Computed values

- CuGaSSe in I212121, #24: PBE lattice parameter a 5.515 Å, cell length b 5.552 Å, c-axis length 11.01 Å
- Mg4Zn3O7 in C2/m, F substituting for O (site 4 of 4), 1 in 21: PBE lattice parameter a 9.725 Å, cell length b 4.314 Å, c-axis length 6.779 Å, average bond length at the dopant site (6 nearest neighbors) 2.284 Å, change in average atomic volume 2.266 %
- CrH2 in Fm-3m, Hf substituting for Cr, 1 in 8: PBE (remark: not the ground state) lattice parameter a 4.198 Å, average bond length at the dopant site (8 nearest neighbors) 1.988 Å, change in average atomic volume 6.480 %
- HfZr3 in P63/mmc, #194: PBEsol lattice parameter a 6.360 Å, c-axis length 5.074 Å
- Cd5Hg2ZnSe8 in P1, #1, S on the Se site (site 8 of 8), 1-in-16 replacement: r²SCAN lattice parameter a 4.287 Å, cell length b 8.229 Å, c-axis length 13.36 Å, average bond length at the dopant site (4 nearest neighbors) 2.561 Å, change in average atomic volume -0.801 %
- HfMoN2 in P-6m2, Zr substituting for Hf, 11.1% Zr: r²SCAN lattice parameter a 2.949 Å, c-axis length 5.806 Å, average bond length at the dopant site (6 nearest neighbors) 2.333 Å, change in average atomic volume 0.256 %
- In2GaAl3N6 in P3m1, Ge substituting for Al (site 2 of 3), 1 in 9: PBE lattice parameter a 3.279 Å, c-axis length 16.34 Å, average bond length at the dopant site (4 nearest neighbors) 1.953 Å, change in average atomic volume 0.988 %
- Au3In2Sb in C2/m, #12: PBEsol lattice parameter a 8.656 Å, cell length b 5.233 Å, c-axis length 5.762 Å, calculated density 12.44 g/cm³, mean distance to the closest neighbouring atom 2.840 Å, β (conventional cell) 105.4 °